First-principles data

With PET-MAD (a learned potential), we obtain for the Ru (11-21) GB with a vacancy at the compressed site a mean segregation energy ΔE_seg per point defect of -0.846 eV, a grain boundary excess energy of 1.76 J m⁻² and a grain boundary expansion of 0.410 Å.

Calculations on O2 on (110)-oriented tungsten with an oxygen adlayer of 1/2 monolayer with the mean of r2SCAN and BEEF-vdW yield a dissociation barrier of O2 of 0.00 eV, an energy of dissociative adsorption of O2 of -7.08 eV and a work function prior to adsorption of O2 of 5.26 eV.

Calculations on chemisorbed oxygen on Re(0001) with +1.5% lattice strain with BEEF-vdW (Quantum ESPRESSO) yield an E_ads(O) at 1/4 ML of -3.67 eV, an energy of adsorption of additional oxygen from 1/4 up to 1/2 monolayer coverage of -3.61 eV, an adsorption energy E_ads of the O added between 1/2 and 1 ML of -3.26 eV and a work function at 1/4 ML relative to the clean surface of 0.17 eV.

With PET-MAD (a learned potential), we obtain for N migration along Si⁴⁺-O-Si⁴⁺ in amorphous SiO2 (model A, across site 2, Si-O-Si angle 123°) a reaction energy of the hop of 0.03 eV and an E_mig of 0.125 eV.